r2SCAN+rVV10 run on bare (0001) face of ruthenium, reaction Hf(NMe2)4 → C8H23HfN4* + H* (by C-H scission; Hf(NMe2)4 = tetrakis(dimethylamido)hafnium) at a full inhibitor layer of diethyl sulfide (bound by Et2S → C2H5S* + C2H5*; 2.5 per nm²), lateral cell area: 1.57 nm² (remark: the inhibitors move aside, over an unknown barrier) finished: qB(reacting Ru, TS) from Bader charge analysis = 0.09 e, qB(reacting C, TS) from Bader charge analysis = 0.23 e, qB(reacting H, TS) from Bader charge analysis = -0.06 e